* Pb3GeSn2S2Se4 in Amm2: DFT (PBEsol) (remark: doubtful: the cell and its end members may not have kept one structure) Pb2SnSSe2–Ge2SnSSe2 mixing energy (I4mm endmembers as reference) 6.969 meV/atom